First-principles data

## monoclinic BiSbSeTe$_{2}$ (C2/m, monoclinic), nanosheet, 1 monolayer
r2SCAN+D4 results
electron affinity (EA): 4.3 eV